Calculations on the elementary step Si₃H₈* → SiH₃SiH₂SiH₂* + H* on RuSi(110) (CsCl structure, Ru/Si termination) precovered with 12.3 O nm⁻² (surface cell area 0.97 nm²) with harmonic transition-state theory on RPBE//rev-vdW-DF2 (remark: the surface itself rearranges; the layer rearranges into a lower form than its reference; an adsorbed state may be short-lived; it may split as it lands; the layer has a lower arrangement that the search missed; counts from the reactant's rearranged layer; the search may have missed a lower arrangement of the layer; may include a further rebuilding of the surface; the reactant is unbound in this method, so this means little) yield a base-10 logarithm of the forward reaction rate constant in s⁻¹ at 200 °C of 1.6, a base-10 logarithm of the forward reaction rate constant in s⁻¹ at 300 °C of 3.3 and a base-10 logarithm of the forward reaction rate constant in s⁻¹ at 400 °C of 4.5.

With DD-PBE0 on HSE06 geometries, we obtain for a defect pair of a magnesium-for-silicon substitution and a silicon-on-nitrogen antisite defect (MgSi–SiN) in β-silicon nitride (charge -2, spin 1/2, on the N site with 3 Si at a mean 1.74 Å, about Cs symmetry, nucleus: Si with 3 N at 1.76 to 1.78 Å and 1 Si at 2.21 Å, 2.21 Å from the atom with the most spin, mean of 2 alike) a Voronoi atomic spin population ρ of 0.035 electrons.

With HSE, we obtain for a defect pair of a gallium monovacancy and an antimony monovacancy (VGa–VSb) in gallium antimonide (energetically preferred configuration in each charge state) (remark: not checked against measurements) a formation energy relative to the unstrained crystal at -1.5% hydrostatic volume strain, charge -2, Fermi energy at the valence band edge of -197 meV, a formation energy relative to the unstrained crystal at +1.5% hydrostatic volume strain, charge -2, Fermi energy at the valence band edge of 163 meV, a formation energy relative to the unstrained crystal at -2% biaxial strain in the (001) plane, most stable orientation, defect charge -2, Fermi energy at the valence band edge of -683 meV, a change in defect formation energy at -1% strain under uniaxial stress along [110] for charge state -2, most favorable orientation, Fermi level at the VBM of -293 meV and a change in defect formation energy at +1% strain under uniaxial stress along [110] for charge state -2, most favorable orientation, Fermi level at the VBM of -35 meV.

With ωB97M-V/SMD//B3LYP-D4, we obtain for the wet-etch step in which H₃PO₄ in water breaks the Si-O bond of the SiO₂ cluster model Si(OH)₂F-OSi(OH)₃ (2 additional explicit water molecules, 1 M etchant, associative mechanism) (remark: this method missed its lab check) a gas-phase electronic energy term in the Gibbs free energy barrier ΔG‡ at 25 °C of 42.5 kJ mol⁻¹, a continuum solvation correction ΔΔG_solv to the free-energy barrier at 25 °C of 10.7 kJ mol⁻¹, a ZPE correction to the activation free energy at 25 °C of -6.7 kJ mol⁻¹, a thermal enthalpy contribution to ΔG‡ at 25 °C of -2.1 kJ mol⁻¹ and a -TΔS term in the Gibbs free energy barrier at 25 °C of 5.9 kJ mol⁻¹.

Calculations on the reaction NH₃* → NH₂* + H* on Ir(111) precovered with 1.9 hfac per nm² (1.61 nm² cell, hfac: hexafluoroacetylacetonate) with harmonic transition-state theory on RPBE//rev-vdW-DF2 (remark: the layer rearranges into a higher form than its reference, and a lower one may exist) yield a log₁₀(k_−1/s⁻¹), reverse step, per site with θ = 1 for each reacting adsorbate, T = 300 °C of 7.6.

With r2SCAN+rVV10, we obtain for a C atom (in C12H30MoN4; bonded to 3 H and C; one of 6 alike) of reacted Mo(NtBu)2(NMe2)2 (split into C10H24MoN3 (on W) and C2H6N (on W)) on adsorbate-free W (110) facet (θ = 0.67 nm⁻²) (remark: other products may be lower) a minimum bond distance r_min(C–H) of 1.09 Å, a maximum C–H bond length of 1.11 Å, a bonded C–C distance of 1.53 Å and a vertical position with respect to the top non-H surface atom prior to adsorption of 3.1 Å.

Calculations on a Cl atom (bonded to W) of intact adsorbed WCl5 on adsorbate-free Al (111) facet (θ = 0.91 nm⁻²) with RPBE ΔSCF on r2SCAN+rVV10 geometries (remark: not checked against measurements; may be in another magnetic state; a charge-transfer final state, so the main line may lie higher) yield a BE(Cl 2p3/2) + Φ(adsorbate-free surface) − BE(Cl 2p3/2, Cl bonded to H in HCl gas) of -6.14 eV.

Calculations on the reaction Al(CH3CH(CH2)CH3)2(EtCp)* → Al(CH3CH(CH2)CH3)(EtCp)* + CH3CH(CH2)CH3* on Al-terminated Ni2Al3(10-11) with rev-vdW-DF2 (remark: this method missed its lab check; the barrier may be too low, as DFT didn't follow the whole path) yield a transition-state energy referenced to the vapour-phase reactant of -1.57 eV.

With transition-state theory on PBEsol, we obtain for a single Co adatom on Rh(111) under 1.5% of biaxial compression (remark: not checked against measurements; only a scale, as the barrier is under 3 kT) a k_hop per path along the easiest direction (T = 400 °C) of 1.5e+11 s⁻¹.

Calculations on an N atom (bonded to 2 C and Si) of intact adsorbed SiMe(NMe2)3 on adsorbate-free Cu (111) facet (θ = 1.14 nm⁻²) with r2SCAN on r2SCAN+rVV10 geometries yield a ground-state partial charge on N from Bader analysis of -1.56 e.

Calculations on the gas-phase dissociation MnCp(CO)2(CNMe) → MnCp(CO)(CNMe) + CO (CNMe: methyl isocyanide) with r2SCAN-D4//ωB97X-D3(BJ) (remark: not checked against measurements; the double hybrid and the other functionals disagree; a ground state's spin is unsure) yield a ΔE_diss(0 K) of 2.36 eV.

Calculations on MgO:Cd (rock salt, 4 Cd_Mg in 16 f.u.) (SG P1, 1 SQS cell, unstressed, pc axes a ≤ b ≤ c) with PBEsol on r2SCAN+rVV10 geometries (remark: not checked against measurements) yield an average Born effective charge of Cd along the a axis of 2.18 e, a mean Born charge of cadmium in the b direction of 2.17 e, a mean Cd Born charge Z* parallel to the c axis of 2.26 e, an average Born effective charge of Mg along the a axis of 2.08 e, a mean Born charge of magnesium in the b direction of 2.08 e and a mean Mg Born charge Z* parallel to the c axis of 2.05 e.

With r²SCAN, we obtain for an O atom (bonded to 4 In; 2.96 Å from the defect) at an O vacancy holding two H (charge +2; as one H on metal and a hydroxyl; the missing O was bonded to 1 In and 2 Ga; nearest metals Ga at 2.0 Å, Ga at 2.1 Å, In at 2.4 Å, In at 3.0 Å and Ga at 3.7 Å) in amorphous In-Ga-O with In:Ga = 2:1 (remark: not checked against measurements; a learned potential made the glass; without the cell's charged background, about 0.2 eV higher per unit of positive charge; with the core hole its sign may differ) an initial-state ΔBE(O 1s) vs. the O mean in the defect-free film of 0.12 eV and an initial-state ΔBE(O 1s) vs. the same atom without the defect of 0.14 eV.

With HSE, we obtain for aluminum- and yttrium-doped Pca2_1 HfO₂ with the two dopants on 3.12% and 3.12% of the cation sites respectively and 1.56% of the O sites vacant for charge compensation (cell and ions relaxed to zero stress, single Hf₃₀AlYO₆₃ SQS cell, single-domain state, 1 along the long axis, 3 along P measured from the fluorite phase) (remark: not checked against measurements) an elastic tensor component C11 of 324 GPa, an elastic tensor component C22 of 402 GPa, an elastic tensor component C33 of 401 GPa, an elastic tensor component C23 of 129 GPa, an elastic tensor component C13 of 90 GPa and an elastic tensor component C12 of 127 GPa.

With HSE, we obtain for interstitial H in amorphous In-Ga-Zn oxide (In:Ga:Zn = 1:1:2) (162-atom sample no. 1) (remark: a learned potential made the glass; not checked against measurements; the RPA puts such levels lower in energy) a depth of the thermodynamic transition level ε(+1/-1) below the CBM, using the most stable site for each charge of -0.53 eV.

Calculations on the oxygen-vacancy–nitrogen complex near the interface of amorphous-SiO₂-capped monolayer MoS₂ (d_int = 1.8 Å (in a-SiO₂, from interface #1)) with HSE06+D3(BJ) (remark: one site in one model) yield a spin-only total magnetic moment of the supercell, charge state 0 of 1 Bohr magnetons, a shortest bond length of the N atom, to Si, charge state 0 of 1.729 Å, an IAO charge of the N atom, charge state 0 of -0.80 e and a largest Hirshfeld atomic magnetic moment, on N, in charge state 0 of 0.77 Bohr magnetons.